Compound	Method	Remark	Thermochemical threshold energy at 0 K [eV]
the gas-phase dissociative ionization e⁻ + BOF → BF⁺ + O + 2 e⁻	B2GP-PLYP-D3(BJ)//ωB97X-D3(BJ)	not checked against measurements	18.34